First-principles data

A sheet of GaSe (+1% uniaxial strain along a shortest lattice vector) was studied in GGA-PBEsol, where its electron band mass equals 0.15 mₑ. A sheet of WMoO4 was studied in GLLB-SC, where its electron band mass equals 0.46 mₑ.